First-principles data

bare Pt(111) substrate, ordered monolayer of the carboxylic acid C5H10O2 (R-COOH → RCOO* + ½ H2, R = butyl); optB88-vdW on rev-vdW-DF2 geometries (remark: not checked against measurements; a small difference, which magnifies errors); differential reaction energy per molecule from 3.75 to 4.28 molecules/nm² (negative = favorable): -1.4 eV; differential reaction energy per molecule from 4.28 to 5.00 molecules/nm² (negative = favorable): 0.0 eV
bare Co(0001) substrate, ordered monolayer of the phosphonic acid C10H6F17O3P (R-PO(OH)2 → RPO3* + H2, R = 1H,1H,2H,2H-perfluorodecyl); rev-vdW-DF2 (remark: not checked against measurements; a small difference, which magnifies errors); differential reaction energy per molecule from 2.72 to 3.17 molecules/nm² (negative = favorable): -2.0 eV; differential reaction energy per molecule from 3.17 to 3.81 molecules/nm² (negative = favorable): -2.2 eV
unpassivated (010) face of β-Ga₂O₃, ordered monolayer of the sulfonic acid C10H5F17O3S (R-SO3H → RSO3* + H*, R = 1H,1H,2H,2H-perfluorodecyl, H* on a surface anion); optB88-vdW on rev-vdW-DF2 geometries (remark: not checked against measurements; the uncoated surface has a lower, rebuilt form; a small difference, which magnifies errors); differential reaction energy per molecule from 1.46 to 2.91 molecules/nm² (negative = favorable): -3.6 eV
bare Cu(100) substrate, ordered monolayer of the amine C6H7N (R-NH2 → RNH2*, R = phenyl); optB88-vdW on rev-vdW-DF2 geometries (remark: not checked against measurements; a small difference, which magnifies errors; at one density or more, not every molecule is bonded to the surface); differential reaction energy per molecule from 3.94 to 4.51 molecules/nm² (negative = favorable): -1.1 eV; differential reaction energy per molecule from 4.51 to 5.26 molecules/nm² (negative = favorable): -0.3 eV